Calculated properties

Ba6PTe2Br3 (space group C2/m); r²SCAN+rVV10; formation energy per atom -1.96 eV/atom